Within DFT (r2SCAN), the 119Sn Mössbauer effect in TiPd15Sn4 in P4/mmm is found to have a ⟨δ⟩ relative to CaSnO3 or SnO2 of 1.70 mm/s.
NaZnAsO4 in P63 was studied in DFT (r2SCAN), where its EFG tensor eigenvalue V_zz for Zn equals 2.24 ×10²¹ V/m², its EFG asymmetry (Zn) equals 0.46, its absolute value of eQV_zz/h at the zinc nucleus equals 6.61 MHz, its highest Zn NQR frequency equals 1.91 MHz, its EFG tensor eigenvalue V_zz for As equals -1.26 ×10²¹ V/m² and its EFG asymmetry (As) equals 0.77.
Within r²SCAN+rVV10, C3H11Br3InNSi in P21/c is found to have an E_hull of 51 meV atom⁻¹, a cohesion energy of 3.73 eV per atom and a density ρ of 2.61 g/cm³.
Hf2Ag3In2 in C2/m was studied in DFT (r2SCAN), where its 5p orbital population per In atom (occupied states) equals 2.5 and its band center ε_5p − E_F of occupied In states equals -3.14 eV.